DFT results

crystal	space group	case	functional	remark	result
LaTlSSe	R3m	(11-20) surface, 4.3 Å film	rMS-RPBEl	-	IP 4.8 eV
Ir3Si2	P-3m1	Cu substituting for Ir (11-fold site), 1 in 18	BEEF-vdW	-	average DOS within approximately ±0.4 eV of the Fermi level 0.244 states/eV per atom
LuSbI6	C2, no. 5	Se dopant on an I site (Se_I) (site 3 of 3), 1 out of 24	rVV10	doubtful: the moment doesn't fit the electron count, so bands are partly filled on this k-mesh	total magnetization of the cell 0.750 μB; largest local spin magnetic moment μ_spin 0.297 μB
Ga7AlAs8	Fmm2	Sn substituting for Ga (site 1 of 3), 1 in 21	r2SCAN meta-GGA	-	unit-cell parameter a 8.060 Å; b-axis lattice constant 16.14 Å; cell parameter along the c axis 11.41 Å; ⟨d⟩ from the doped site to its 4 NNs 2.617 Å; volumetric strain based on volume per atom 1.934 %
Rh3Ti5	P63/mcm, no. 193	Zr dopant on a Ti site (Zr_Ti) (8-fold site), 1 out of 20	r2SCAN meta-GGA	-	unit-cell parameter a 7.586 Å; cell parameter along the c axis 5.091 Å; ⟨d⟩ from the doped site to its 8 NNs 2.688 Å; volumetric strain based on volume per atom 1.286 %
Ag2Pd5Sc	-	film with its surfaces parallel to the (100) planes, ~8 Å thick ({110} of the parent tetragonal lattice), outermost Ag replaced by Au	r2SCAN meta-GGA	-	average DOS within approximately ±0.2 eV of the Fermi level 0.484 states/eV per atom
Zn3Ag4Zr2 (001)	Fmmm, no. 69	film 20.1 angstroms in thickness	r2SCAN meta-GGA	-	calculated energy gap 0.0 eV
Mo3NbSSe7	P3m1, no. 156	neutral vacancy on the Mo sublattice (V_Mo) (site 2 of 3), 36-atom supercell, referenced to the pure elements	r²SCAN+rVV10	-	energy of formation 5.7 eV
Cs4IrO4	C2/m	-	GGA-PBEsol	-	largest local spin magnetic moment μ_spin 1.122 μB
TiZrHfTe6	P3m1, no. 156	neutral vacancy on the Hf sublattice (V_Hf), 36-atom supercell, referenced to the pure elements	PET-OMAD-S (machine-learned potential)	doubtful: it includes the strain energy of another functional's geometry	energy of formation 4.6 eV
orthorhombic AgCNS	-	W dopant on an Ag site (W_Ag), 1 out of 8	optB88-vdW	doubtful	total magnetization of the cell 0.999 μB; largest local spin magnetic moment μ_spin 0.421 μB
NbTaN (10-10)	P-3m1, no. 164	film 10.7 angstroms in thickness	r2SCAN meta-GGA	-	WF 3.8 eV
Sn2Sr3O7	Cmcm, no. 63	-	HSE06 hybrid DFT	-	calculated width of the largest electronic gap close to E_F 4.141 eV; calculated HOMO-LUMO gap 4.141 eV
MnNi2Al4	R-3m	Ag substituting for Ni, 1 in 8	HISS	-	largest local spin magnetic moment μ_spin 3.889 μB
Zn4S3Se	P63mc	P substituting for Se, 1 in 6	GGA-PBEsol	-	energy of substitution 1.7 eV
Cd2Mg2S3Se (010)	Cm, no. 8	film 4.1 angstroms in thickness	r²SCAN+D3(BJ)-ATM	-	surface energy σ 0.5 J/m2
ZnAg4La	F-43m, no. 216	Li dopant on an Ag site (Li_Ag), 1 out of 16	GGA-PBEsol	-	energy of substitution -0.3 eV
BaAgSn	P4/nmm	(100) surface, 9.7 Å film	r²SCAN+SOC	-	average DOS within approximately ±0.2 eV of the Fermi level 0.689 states/eV per atom
NiCoZr2Sb2	Fdd2, no. 43	Rh dopant on a Co site (Rh_Co), 1 out of 4	PET-OMat-S (machine-learned potential)	-	energy of substitution -0.5 eV
Mg2HgZnS4	I-42m	-	MACE-MPA-0 (machine-learned potential)	-	compression modulus 58 GPa
Cu2SrB2O6	I4/mcm, no. 140	neutral interstitial O (O_i), 44-atom supercell, referenced to the pure elements	r²SCAN+D3(BJ)-ATM	not the ground state; doubtful: it includes the strain energy of another functional's geometry	energy of formation 0.8 eV
SrTe2	I4/mcm	(100) surface, 13.8 Å film	GGA-PBEsol	-	surface energy σ 0.5 J/m2
AlTi3C2	P63/mmc, no. 194	Cl dopant on a C site (Cl_C), 1 out of 16	HSE06 hybrid DFT	-	energy of substitution 2.2 eV
SrZrPt2	P4/mmm	-	PET-MAD-S 1.6 (machine-learned potential)	-	compression modulus 89 GPa
InZn3Ag3 (0001)	P63/m, no. 176	film 9.3 angstroms in thickness	GGA-PBEsol	doubtful	average DOS within approximately ±0.2 eV of the Fermi level 0.387 states/eV per atom
Pd3Rh	Pm-3m, no. 221	neutral C in an interstitial position (C_i), supercell size: 32 atoms, chemical potential limit: Pd-rich	HSE06 hybrid DFT	doubtful: it includes the strain energy of another functional's geometry	energy of formation 0.2 eV
BiRa2Sb3O12	C2, no. 5	-	GGA-PBEsol	-	electron effective mass 0.48 m₀
Al3InGa6P10	P1	-	optB88-vdW	doubtful: it includes the strain energy of another functional's geometry	In2Ga3P5–Al2Ga3P5 mixing energy (Imm2 endmembers as reference) 1.096 meV atom⁻¹
Pb2Sr2Sb2O	I4mm, no. 107	-	r2SCAN meta-GGA	doubtful: the cell and its end members may not have kept one structure	Sr4Sb2O–Pb4Sb2O mixing energy (I4mm endmembers as reference) -41.44 meV atom⁻¹
Zr7HfN8	P-6m2, no. 187	-	r2SCAN meta-GGA	-	heat of formation -1.9 eV/atom
CdAl5Mn	Ama2, no. 40	-	r2SCAN meta-GGA	-	avg. distance from Cd to its 11 NNs 2.899 Å
Co2Ag5Al	P4mm	-	EAM (force field)	-	shear modulus (VRH average) 41.76 GPa; VRH-averaged elastic modulus E 112.4 GPa; maximum phonon frequency at Γ (simulation cell) 273.3 1/cm; Voigt-Reuss-Hill Poisson ratio ν_VRH 0.346; isotropic aggregate V_P 4.410 km s⁻¹; polycrystalline shear wave velocity 2.141 km s⁻¹